First-principles data

Q: What does DFT-r2SCAN give for decohesion between adjacent (100) planes in scandium nitride (Fm-3m) (cleaved between atomic layers 2.25 Å apart, each surface terminated by both Sc and N) (remark: not checked against measurements)?
A: The work of cleavage into two relaxed (1×1) surfaces is 2.70 J/m2, the rigid W_sep (both faces together, unrelaxed) is 2.76 J/m2, the maximum traction under rigid separation is 22.0 GPa, the displacement jump at peak traction is 0.45 angstrom and the unrelaxed work of separation per bond broken is 0.87 eV.

Task: estimate the RPBE on rescaled r2SCAN geometries result for decohesion between adjacent (110) planes in vanadium (Im-3m) (interlayer spacing 2.11 Å at the cleavage plane) (remark: not checked against measurements; may be of another magnetic state).
Answer: work of cleavage into two relaxed (1×1) surfaces 4.52 J/m2, rigid W_sep (both faces together, unrelaxed) 4.66 J/m2 and rigid-block cohesive strength estimated at the separation of maximum traction in r2SCAN 27.2 GPa

Q: What does r2SCAN+rVV10 on r2SCAN geometries give for cleavage on the (10-11) plane of TiB2 (P6/mmm) (AlB2-type structure, cut between atomic planes 1.36 Å apart, with B outermost on both sides) (remark: not checked against measurements)?
A: The work of cleavage into two relaxed (1×1) surfaces is 7.07 J/m2, the rigid W_sep (both faces together, unrelaxed) is 7.59 J/m2 and the rigid-block cohesive strength estimated at the separation of maximum traction in r2SCAN is 57.6 GPa.

Task: estimate the DFT-r2SCAN result for decohesion between adjacent (100) planes in boron phosphide (F-43m) (interplanar spacing 1.13 Å at the cut, asymmetric P/B terminations, 3.21 × 6.41 Å reconstruction cell) (remark: not checked against measurements; may depend on the slab's thickness).
Answer: Griffith work of fracture after relaxation (both fracture surfaces together, lowest-energy structure identified by r2SCAN) 4.84 J/m2

Q: What does PBEsol on rescaled r2SCAN geometries give for decohesion between adjacent (101) planes in zirconium disilicide (Cmcm) (C49 phase with c < a < b, cleaved so that one atomic plane's atoms go partly to each side, exposing Si on one surface and both Zr and Si on the other) (remark: not checked against measurements; may depend on the slab's thickness)?
A: The work of cleavage into two relaxed (1×1) surfaces is 3.68 J/m2.

Task: estimate the DFT-r2SCAN result for cleavage along a (111) plane doped with Mn at Cu sites in copper (Fm-3m) (Mn areal density 18.09 nm⁻², i.e. 1 per 2D primitive cell, uncharged cell, interlayer spacing 2.06 Å at the cut) (remark: not checked against measurements).
Answer: relaxed work of separation W_sep (both surfaces combined) 3.41 J/m2

Q: What does r2SCAN+rVV10 on r2SCAN geometries give for decohesion between adjacent (0001) planes in aluminum nitride (P63mc) (wurtzite, cleaved between planes 1.90 Å apart, Al-terminated on one face and N-terminated on the other) (remark: not checked against measurements; may depend on the slab's thickness)?
A: The work of cleavage into two relaxed (1×1) surfaces is 7.84 J/m2 and the rigid W_sep (both faces together, unrelaxed) is 8.34 J/m2.

Q: What does RPBE on rescaled r2SCAN geometries give for cleavage on the (001) plane of NiGe (Pnma) (MnP-type structure, axes b < a < c, cut between atomic planes 1.00 Å apart, with Ge outermost on both sides) (remark: not checked against measurements)?
A: The work of cleavage into two relaxed (1×1) surfaces is 2.37 J/m2, the rigid W_sep (both faces together, unrelaxed) is 2.55 J/m2 and the rigid-block cohesive strength estimated at the separation of maximum traction in r2SCAN is 18.4 GPa.

Task: estimate the r2SCAN+rVV10 on r2SCAN geometries result for cleavage along a (100) plane doped with Pd at Mo sites in molybdenum (Im-3m) (Γ_Pd = 2.52 nm⁻² (1 per 4 primitive 2D cells), cell charge q = 0, cleaved between atomic planes spaced by 1.58 Å) (remark: not checked against measurements; r2SCAN probably overstates the clean faces' magnetism).
Answer: relaxed work of separation W_sep (both surfaces combined) 6.52 J/m2

Q: What does DFT-r2SCAN give for cleavage on the (01-11) plane of SiO2 (P3121) (α-quartz structure, cut between atomic planes 0.94 Å apart, with O outermost on both sides) (remark: not checked against measurements; the slab may have begun to change phase, so it may depend on the thickness; the clean faces are a reconstruction, which may need heat to form; may depend on the slab's thickness; the indices depend on the axes' setting, which may be turned 180° about c from the usual one)?
A: The work of cleavage into two relaxed (1×1) surfaces is 2.38 J/m2.